{"compound": "MnGaGe", "space_group": "No. 129", "method": "optB86b-vdW", "mean density of states in a window of roughly ±0.4 eV centred on EF [states/eV per atom]": 0.585, "spin polarisation in the vicinity of the Fermi level [%]": -2.22, "maximum atom-resolved spin moment [μ_B]": 2.299, "experiment": "ordered moment 1.66 μB (Cu2Sb type, for Mn, M(I) site)"}
{"compound": "WPt4Cu3", "space_group": "C2/m", "system": "neutral Cu-on-Pt antisite, 32-atom cell", "method": "HSE", "mean density of states in a window of roughly ±0.4 eV centred on EF [states/eV per atom]": 0.337}
{"compound": "V2Fe3Ge", "space_group": "No. 194", "method": "DFT-LDA", "mean density of states in a window of roughly ±0.4 eV centred on EF [states/eV per atom]": 1.166, "spin polarisation in the vicinity of the Fermi level [%]": 8.46, "maximum atom-resolved spin moment [μ_B]": 1.605}
{"compound": "LaCu7O12", "space_group": "No. 204", "method": "r²SCAN+rVV10+SOC", "mean density of states in a window of roughly ±0.4 eV centred on EF [states/eV per atom]": 0.381}
{"compound": "VSe2", "space_group": "P63/mmc", "method": "r²SCAN+D3(BJ)", "mean density of states in a window of roughly ±0.4 eV centred on EF [states/eV per atom]": 0.475, "spin polarisation in the vicinity of the Fermi level [%]": 47.40, "maximum atom-resolved spin moment [μ_B]": 1.219}
{"compound": "BaSr2Fe2PbO9", "space_group": "No. 164", "method": "r²SCAN", "mean density of states in a window of roughly ±0.4 eV centred on EF [states/eV per atom]": 0.105, "spin polarisation in the vicinity of the Fermi level [%]": 76.41, "maximum atom-resolved spin moment [μ_B]": 3.444}
{"compound": "La4GaSn3", "space_group": "No. 25", "system": "Si replacing Ga, 1-in-4 replacement", "method": "GGA-PBEsol", "mean density of states in a window of roughly ±0.4 eV centred on EF [states/eV per atom]": 0.840}
{"compound": "Hf3NbMo2N6", "space_group": "R3", "system": "W substituting for Hf (site 3 of 3), 1 in 12", "method": "SCAN+rVV10", "mean density of states in a window of roughly ±0.4 eV centred on EF [states/eV per atom]": 0.242}
{"compound": "InSb2Te3Se", "space_group": "Pm", "method": "rev-vdW-DF2", "mean density of states in a window of roughly ±0.4 eV centred on EF [states/eV per atom]": 0.382, "alloy formation enthalpy from the R-3m parent compounds InSb2Te4 and InSb2Se4 [meV per atom]": 7.535}
{"compound": "Nb6SnS8", "space_group": "No. 147", "system": "Se replacing S (4-fold site), 1-in-24 replacement", "method": "HSE", "mean density of states in a window of roughly ±0.4 eV centred on EF [states/eV per atom]": 0.135}
{"compound": "TiMoCu", "space_group": "No. 129", "system": "neutral Mo-on-Cu antisite defect, supercell size: 24 atoms", "method": "DFT-LDA", "mean density of states in a window of roughly ±0.4 eV centred on EF [states/eV per atom]": 0.667}
{"compound": "TiRuFeAl", "space_group": "No. 216", "system": "Os replacing Ru, 1-in-8 replacement", "method": "MS-PBEl", "remark": "doubtful: the cells may be in different spin or electronic states, so their differences needn't come from the stated change", "mean density of states in a window of roughly ±0.4 eV centred on EF [states/eV per atom]": 0.601, "spin polarisation in the vicinity of the Fermi level [%]": -52.26, "net magnetic moment of the simulation cell (spin only) [μ_B]": 7.149, "maximum atom-resolved spin moment [μ_B]": 1.203}
{"compound": "Pt5S5Se3Te2", "space_group": "No. 156", "system": "neutral Pt-on-Se antisite defect (site 2 of 3), supercell size: 45 atoms", "method": "r²SCAN+D3(BJ)", "mean density of states in a window of roughly ±0.4 eV centred on EF [states/eV per atom]": 0.263}
{"compound": "TaNbMoAl9", "space_group": "No. 42", "system": "neutral H interstitial, supercell size: 36 atoms", "method": "r²SCAN", "mean density of states in a window of roughly ±0.4 eV centred on EF [states/eV per atom]": 0.297}
{"compound": "RhIn5", "space_group": "Pmma", "system": "Ag substituting for In (site 1 of 4), 1 in 20", "method": "r²SCAN", "mean density of states in a window of roughly ±0.4 eV centred on EF [states/eV per atom]": 0.364}
{"compound": "La4Ir3Cu", "space_group": "No. 25", "system": "neutral La monovacancy (next to 4 Cu and 3 Ir), supercell size: 32 atoms", "method": "HSE", "mean density of states in a window of roughly ±0.4 eV centred on EF [states/eV per atom]": 0.420}
{"compound": "2H-NbSe2", "system": "Sc replacing Nb, 25% Sc substitution", "method": "HSE06+D3(BJ)", "mean density of states in a window of roughly ±0.4 eV centred on EF [states/eV per atom]": 0.621}
{"compound": "Al4Nb3C6", "space_group": "R-3m", "system": "neutral C vacancy (next to 3 Al and 3 Nb), 52-atom cell", "method": "r²SCAN+SOC", "mean density of states in a window of roughly ±0.4 eV centred on EF [states/eV per atom]": 0.248}
{"compound": "Fe9PtNi2", "space_group": "No. 123", "method": "SOGGA", "mean density of states in a window of roughly ±0.4 eV centred on EF [states/eV per atom]": 1.017, "spin polarisation in the vicinity of the Fermi level [%]": -47.82, "maximum atom-resolved spin moment [μ_B]": 2.687}
{"compound": "Au8CdInSb6", "space_group": "No. 71", "method": "GGA-PBEsol", "mean density of states in a window of roughly ±0.4 eV centred on EF [states/eV per atom]": 0.436, "alloy formation enthalpy from the Cmmm parent compounds Au4InSb3 and Au4CdSb3 [meV per atom]": -1.110}
{"compound": "La4PtPd3", "space_group": "No. 25", "system": "In replacing Pd (site 2 of 3), 16.7% In substitution", "method": "AM05", "mean density of states in a window of roughly ±0.4 eV centred on EF [states/eV per atom]": 0.793}
{"compound": "CsAgF3", "space_group": "C2/m", "method": "r²SCAN", "mean density of states in a window of roughly ±0.4 eV centred on EF [states/eV per atom]": 0.263}
{"compound": "MnCoPt6", "space_group": "No. 123", "system": "Ga replacing Co, 1-in-4 replacement", "method": "GGA-PBEsol", "remark": "not the ground state", "mean density of states in a window of roughly ±0.4 eV centred on EF [states/eV per atom]": 1.040, "spin polarisation in the vicinity of the Fermi level [%]": -15.64, "maximum atom-resolved spin moment [μ_B]": 3.744}
{"compound": "Zr3Nb2MoN6", "space_group": "No. 156", "system": "Ti replacing Nb (site 2 of 2), 1-in-8 replacement", "method": "r²SCAN", "mean density of states in a window of roughly ±0.4 eV centred on EF [states/eV per atom]": 0.395}
{"compound": "Y3Zr3TaN8", "space_group": "No. 166", "system": "Hf replacing Zr, 1-in-12 replacement", "method": "HSE", "mean density of states in a window of roughly ±0.4 eV centred on EF [states/eV per atom]": 0.159}
{"compound": "Sr2Ag3In6", "space_group": "No. 157", "system": "neutral In monovacancy (10-fold site), supercell size: 33 atoms", "method": "GGA-PBEsol", "mean density of states in a window of roughly ±0.4 eV centred on EF [states/eV per atom]": 0.463}
{"compound": "PtAuB2", "space_group": "No. 22", "method": "GGA-PBEsol", "mean density of states in a window of roughly ±0.4 eV centred on EF [states/eV per atom]": 0.293}
{"compound": "Mo3VS5Se3", "space_group": "No. 6", "method": "rVV10", "mean density of states in a window of roughly ±0.4 eV centred on EF [states/eV per atom]": 0.375}
{"compound": "YNiGa", "space_group": "No. 62", "system": "neutral Ga monovacancy, supercell size: 24 atoms", "method": "GGA-PBEsol", "mean density of states in a window of roughly ±0.4 eV centred on EF [states/eV per atom]": 0.705}
{"compound": "Hf4NiSn", "space_group": "P4/mcc", "method": "r²SCAN-L", "mean density of states in a window of roughly ±0.4 eV centred on EF [states/eV per atom]": 1.070}
{"compound": "Ba2CaRuO6", "space_group": "Fm-3m", "method": "r²SCAN+D3(BJ)-ATM", "remark": "not the ground state", "mean density of states in a window of roughly ±0.4 eV centred on EF [states/eV per atom]": 0.334, "spin polarisation in the vicinity of the Fermi level [%]": 97.37, "maximum atom-resolved spin moment [μ_B]": 1.199}
{"compound": "Mo3P", "space_group": "No. 121", "system": "Se replacing P, 25% Se substitution", "method": "r²SCAN", "mean density of states in a window of roughly ±0.4 eV centred on EF [states/eV per atom]": 0.698}